* monoclinic Ni7 Rh3 [C2/m]: DFT (PBEsol) shortest distance between two atoms 2.494 Å
* monoclinic Li1 P1 [P21/c]: DFT (r2SCAN) shortest distance between two atoms 2.207 Å
* monoclinic Ag1 Al5 Co2 Cu2 [Cm]: DFT (r2SCAN) shortest distance between two atoms 2.344 Å
* monoclinic Ca1 Rb2 Se4 Sn2 [C2/m]: hybrid DFT (HSE06) shortest distance between two atoms 2.619 Å
* monoclinic Br4 Cl2 Hf1 In2 [C2/m]: hybrid DFT (HSE06) shortest distance between two atoms 2.429 Å
* monoclinic Cd1 H1 Rb2 Sb1 [P21/m]: DFT (r2SCAN) shortest distance between two atoms 1.865 Å
* monoclinic O4 Sn1 Zr1 [C2/c]: hybrid DFT (HSE06) shortest distance between two atoms 1.987 Å
* monoclinic Ga1 Pd2 Pt3 [C2/m]: DFT (r2SCAN) shortest distance between two atoms 2.636 Å